DFT results

Compound	System	Functional	Remark	Result
fluorine substituting for oxygen in amorphous indium gallium zinc oxide (In:Ga:Zn = 1:4:1)	on a host O site, original nearest neighbours Ga (1.87 Å), Ga (2.10 Å) and In (2.18 Å)	DD-PBE0	a learned potential made the glass; not checked against measurements; one site in one model	(+/-) thermodynamic transition level below the conduction band edge -0.48 eV
gas-phase dissociative ionization e⁻ + Mg(OH)(OMe) → Mg(OMe) + OH⁺ + 2 e⁻	-	CCSD(T)//ωB97X-D3(BJ)	not checked against measurements	0 K thermochemical limit for the reaction 17.65 eV
one CH4 molecule on free-standing monolayer h-BN with a ten-atom hole (two fused rings) whose 8 rim atoms each carry one H	the relaxed defect's two sides differ, and one is called the upper, in its physisorption well on the upper side	HSE06-D3(BJ) on r2SCAN+rVV10 geometries	-	calculated HOMO–LUMO gap at the Γ point in a periodic sheet of 94 atoms 5.63 eV
Ta segregant at the Σ3 (112)[1-10] STGB in bcc Mo	one solute per 0.73 nm² of boundary area	RPBE	only its sign in r2SCAN was checked against measurements	free-surface minus interface segregation energy per solute atom (Rice-Wang, negative = embrittling), with the solute at its as-cleaved surface site 0.19 eV
isolated neutral Zn–Ta diatomic system	lowest-energy state found, with respect to the isolated atoms	scalar-relativistic r2SCAN	not checked against measurements; lacks spin-orbit coupling, which matters here	energy relative to the separated atoms at R = 1.6 Å 11.38 eV; energy relative to the separated atoms at R = 1.8 Å 4.762 eV; energy relative to the separated atoms at R = 2 Å 1.673 eV; energy relative to the separated atoms at R = 2.2 Å 0.172 eV; energy relative to the separated atoms at R = 2.4 Å -0.432 eV; energy relative to the separated atoms at R = 2.6 Å -0.581 eV
underdense amorphous InGaZnO₄ of density 5.53 g/cm³	In atom (with a share of the trapped electrons; neighbours O at 2.09, 2.15, 2.22 and 2.28 Å; nearest metal In at 2.68 Å; 4.54 Å from the defect) at an O vacancy holding one H (charge -1; as H on metal; the missing O was bonded to 1 In, 1 Ga and 1 Zn; nearest metals Ga at 1.8 Å, Zn at 1.9 Å, In at 2.6 Å, Ga at 2.8 Å and Ga at 3.4 Å)	r2SCAN	a learned potential made the glass; metals trap two of the electrons, and in HSE06 such forms are almost never as stable as charge +1	change in atomic-sphere s occupancy Δns (same atom, with the defect minus without) 0.12
an O vacancy near the interface of amorphous Al2O3 on amorphous InGaZn4O7	0.2 Å into the amorphous Al2O3 from interface 1, total charge 0, reaction: the O vacancy + H2 → 2 H on its cations	HISS	one path at one site in one model; not checked against measurements	Ea,fwd 0.50 eV; reverse reaction barrier 1.63 eV; reaction energy, ΔE -1.14 eV
clean Ru(0001)	N atom (in H3NSi3; bonded to 3 Si, and to Ru of the surface) of reacted trisilylamine (split into H6NSi3 (on Ru) and 3 × H (on Ru)), coverage 0.99 × 10¹⁴ cm⁻²	PBEsol ΔSCF on r2SCAN+rVV10 geometries	not checked against measurements; other products may be lower	N 1s binding energy shift relative to N bonded to 3 Si in gas-phase SiH₃(NSi₂H₆), with the work function of the adsorbate-free surface added -1.38 eV